First-principles data

rutile GeO2 (P42/mnm), S on O's site, with the pure elements as reservoirs
functional: HSE06 hybrid DFT
remark: not checked against measurements
formation energy with Fermi level in mid gap: 5.50 eV
most stable charge with Fermi level in mid gap: 0.00 e
formation energy with Fermi level at valence band top (charge +2): 3.19 eV
formation energy with Fermi level at valence band top (charge +1): 4.20 eV
formation energy with Fermi level at valence band top (charge 0): 5.50 eV

cubic TiSrO3 (#221), point defect Ru_Ti, μi = μi(pure element) for every species
functional: HSE06 hybrid DFT
remark: a hybrid suits this metal reservoir poorly; not checked against measurements
formation energy with Fermi level in mid gap: 6.52 eV
most stable charge with Fermi level in mid gap: 1 e
formation energy with Fermi level at valence band top (charge +3): 3.86 eV
formation energy with Fermi level at valence band top (charge +2): 4.26 eV
formation energy with Fermi level at valence band top (charge +1): 4.85 eV
formation energy with Fermi level at valence band top (charge 0): 6.81 eV

α-Si3N4 (P31c), Se on N's site, on the 6c site with 3 Si neighbours at a mean 1.73 Å, with the pure elements as reservoirs
functional: HSE06 hybrid DFT
remark: not checked against measurements
formation energy with Fermi level in mid gap: 5.48 eV
most stable charge with Fermi level in mid gap: 1 e
formation energy with Fermi level at valence band top (charge +1): 2.41 eV
formation energy with Fermi level at valence band top (charge -1): 10.69 eV
formation energy with Fermi level at valence band top (charge -3): 20.60 eV

Si2ON2 (#36), point defect Li_i, μi = μi(pure element) for every species
functional: HSE06 hybrid DFT
remark: a lower state may be missing; not checked against measurements
formation energy with Fermi level in mid gap: -0.61 eV
most stable charge with Fermi level in mid gap: 1 e
formation energy with Fermi level at valence band top (charge +1): -3.91 eV

AlSb (F-43m), Mg on Al's site, with the pure elements as reservoirs
functional: HSE06 hybrid DFT
remark: not checked against measurements
formation energy with Fermi level in mid gap: -0.01 eV
most stable charge with Fermi level in mid gap: -1 e
formation energy with Fermi level at valence band top (charge 0): 0.69 eV
formation energy with Fermi level at valence band top (charge -1): 0.87 eV

monoclinic HfO2 (#14), point defect Cu_i, μi = μi(pure element) for every species
functional: rev-vdW-DF2 with HSE06 band edges
remark: a lower state may be missing; not checked against measurements
formation energy with Fermi level in mid gap: 2.57 eV
most stable charge with Fermi level in mid gap: 1 e

CuAu-ordered GaAlAs2 (P-4m2), B on Ga's site, an ordered alloy, with the pure elements as reservoirs
functional: HSE06 hybrid DFT
remark: not checked against measurements
formation energy with Fermi level in mid gap: 1.78 eV
most stable charge with Fermi level in mid gap: 0.00 e
formation energy with Fermi level at valence band top (charge 0): 1.78 eV

alpha-quartz SiO2 (#154), point defect Pb_Si, μi = μi(pure element) for every species
functional: rev-vdW-DF2 with HSE06 band edges
remark: not converged with the cell's size; not checked against measurements
formation energy with Fermi level in mid gap: 7.52 eV
most stable charge with Fermi level in mid gap: 0.00 e

MgO (Fm-3m), Al on Mg's site, with the pure elements as reservoirs
functional: rev-vdW-DF2 with HSE06 band edges
remark: not checked against measurements
formation energy with Fermi level in mid gap: -0.42 eV
most stable charge with Fermi level in mid gap: 1 e

α-GeTe (#160), point defect Nb_Ge, μi = μi(pure element) for every species
functional: HSE06 hybrid DFT
remark: a hybrid suits this metal reservoir poorly; not checked against measurements
formation energy with Fermi level in mid gap: 0.10 eV
most stable charge with Fermi level in mid gap: 0.00 e
formation energy with Fermi level at valence band top (charge +1): -0.07 eV
formation energy with Fermi level at valence band top (charge 0): 0.10 eV

trigonal Te (#152), point defect Ru_i, μi = μi(pure element) for every species
functional: HSE06 hybrid DFT
remark: an unsure finite-size correction; a lower state may be missing; a hybrid suits this metal reservoir poorly; not checked against measurements
formation energy with Fermi level in mid gap: 1.18 eV
most stable charge with Fermi level in mid gap: 0.00 e
formation energy with Fermi level at valence band top (charge +2): 0.66 eV
formation energy with Fermi level at valence band top (charge +1): 0.83 eV
formation energy with Fermi level at valence band top (charge 0): 1.18 eV
formation energy with Fermi level at valence band top (charge -1): 1.66 eV

rhombohedral MoS2, point defect Sn_Mo, μi = μi(pure element) for every species
functional: HSE06 hybrid DFT
remark: a hybrid suits this metal reservoir poorly; not checked against measurements
formation energy with Fermi level in mid gap: 5.15 eV
most stable charge with Fermi level in mid gap: -1 e
formation energy with Fermi level at valence band top (charge 0): 5.58 eV
formation energy with Fermi level at valence band top (charge -1): 5.82 eV
formation energy with Fermi level at valence band top (charge -2): 6.59 eV